Computed values

Calculations on a pair made of an In vacancy and Si at the In position in CuAu-I ordered InGaAs₂ (P-4m2, No. 115) (In and Ga in alternate (001) planes (the real alloy is mostly random), charge -1, Cs symmetry) with PBEsol at r2SCAN's lattice yield a Si–As separation averaged over 4 neighbours of the defect's silicon atom (64-site supercell, single-k-point sampling) of 2.444 angstrom. Calculations on a pair made of Si at the Ga position and Cu at the Ga position in zinc-blende gallium monoarsenide (charge -1, Cs symmetry) with RPBE at r2SCAN's lattice yield a Si–As separation averaged over 4 neighbours of the defect's silicon atom (64-site supercell, single-k-point sampling) of 2.394 angstrom.